According to RPBE on rescaled rev-vdW-DF2 geometries, Rh-doped Ir(100) (one substitutional dopant, site 3.8 Å below the surface) (remark: the same calculation in rev-vdW-DF2 missed its lab check on pure metals; the real surface reconstructs, unlike this one) has a substitution energy of Rh for Ir relative to bulk Rh and bulk Ir of -0.09 eV. At the RPBE on rescaled rev-vdW-DF2 geometries level, one hydrogen atom incorporated in delta-phase Ni2Si at the nickel lattice site 0.7 Å below the (100) surface terminated by nickel (axes b < a < c, H sits at the side of the vacancy, whose formation is included) (remark: the same calculation in rev-vdW-DF2 missed its lab check on pure metals; the clean slab may be magnetic) shows an E_sub(H_Ni), references ½ H2 gas and FM solid Ni of 0.78 eV. At the r2SCAN+rVV10 on rescaled rev-vdW-DF2 geometries level, S in place of one Mo atom 2.5 Å below the Mo(111) surface (remark: the same calculation in rev-vdW-DF2 missed its lab check on pure metals) shows a ΔE for host + H2S(g) → host with S replacing one Mo + H2(g) + Mo(s) of 1.61 eV and an impurity segregation energy, E(this site) − E(same site type 5.2 Å deep) of -0.07 eV. At the BEEF-vdW on rescaled rev-vdW-DF2 geometries level, a substitutional scandium impurity on a host site 2.3 Å below the stepped (10-15) face of ruthenium (remark: the same calculation in rev-vdW-DF2 missed its lab check on pure metals) shows a substitution energy of Sc for Ru relative to bulk Sc and bulk Ru of -0.82 eV and an impurity segregation energy, E(this site) − E(same site type 3.9 Å deep) of -0.22 eV. According to RPBE on r2SCAN geometries, Mg on Ru's site in amorphous Ru50Ti50 (mean over sites) (remark: not checked against measurements; a learned potential made the glass) has a substitution energy relative to bulk Mg and bulk Ru of 0.92 eV. According to PBEsol on r2SCAN geometries, Zr_Ni substitutional defect in amorphous Ni50Zr50 (mean over sites) (remark: not checked against measurements; a learned potential made the glass; only 2 sites gave a value) has a substitution energy relative to bulk Zr and bulk Ni of 1.71 eV. According to RPBE on rescaled rev-vdW-DF2 geometries, H in place of one Si atom 4.5 Å below the Mo/Si-terminated tetragonal MoSi2(110) surface (H sits at the side of the vacancy, whose formation is included) (remark: the same calculation in rev-vdW-DF2 missed its lab check on pure metals) has a H-for-Si substitution energy vs. ½ H2(g) and bulk Si of 2.29 eV. According to PBEsol on r2SCAN geometries, La on W's site in amorphous Ru46W28N26 (mean over sites) (remark: not checked against measurements; a learned potential made the glass; only 2 sites gave a value) has a substitution energy relative to bulk La and bulk W of -0.04 eV. According to r2SCAN+rVV10 on rescaled rev-vdW-DF2 geometries, Rh substituting for one Ti atom 4.2 Å beneath the Si-terminated (021) surface of C49-TiSi2 (axes a < c < b) (remark: the same calculation in rev-vdW-DF2 missed its lab check on pure metals; the real surface would probably be partly covered by its own adatoms) has a substitution energy of Rh for Ti relative to bulk Rh and bulk Ti of 1.91 eV and an impurity segregation energy, E(this site) − E(same site type 4.5 Å deep) of 0.04 eV. At the r²SCAN level, Li_Ti substitutional defect in amorphous Ti38B25N37 (mean over sites) (remark: not checked against measurements; a learned potential made the glass) shows a substitution energy relative to bulk Li and bulk Ti of 1.24 eV. According to BEEF-vdW on rescaled rev-vdW-DF2 geometries, one Ag atom filling a single Ti vacancy 0.2 Å beneath the Si/Ti-terminated (0001) facet of Ti5Si3 (remark: the same calculation in rev-vdW-DF2 missed its lab check on pure metals) has a substitution energy of Ag for Ti relative to bulk Ag and bulk Ti of 0.64 eV. At the BEEF-vdW on rescaled rev-vdW-DF2 geometries level, one Sc atom filling a single Rh vacancy 4.3 Å beneath the Al/Rh-terminated (110) facet of RhAl (remark: the same calculation in rev-vdW-DF2 missed its lab check on pure metals) shows a substitution energy of Sc for Rh relative to bulk Sc and bulk Rh of 2.30 eV. According to rev-vdW-DF2, Zn incorporated at one Ru lattice site in the surface plane of RuAl(110) with mixed Al–Ru termination (remark: this method missed its lab check on pure metals) has a substitution energy of Zn for Ru relative to bulk Zn and bulk Ru of -0.65 eV and an impurity segregation energy, E(this site) − E(same site type 4.2 Å deep) of -1.21 eV. According to rev-vdW-DF2, Zn in place of one Sc atom 2.6 Å below the Sc-terminated ScSi(010) surface (axes c < a < b) (remark: this method missed its lab check on pure metals) has a substitution energy of Zn for Sc relative to bulk Zn and bulk Sc of 2.68 eV and an impurity segregation energy, E(this site) − E(same site type 4.8 Å deep) of 0.01 eV. At the BEEF-vdW on rescaled rev-vdW-DF2 geometries level, Ir substituting for one N atom 4.3 Å below the (100) surface of TiN (remark: the same calculation in rev-vdW-DF2 missed its lab check on pure metals) shows a substitution energy of Ir for N, Ir from solid Ir, N returned to gaseous NH3 minus 3/2 H2 of 6.75 eV. At the RPBE on r2SCAN geometries level, K_Mo substitutional defect in amorphous MoN (mean over sites) (remark: not checked against measurements; a learned potential made the glass) shows a substitution energy relative to bulk K and bulk Mo of 3.23 eV.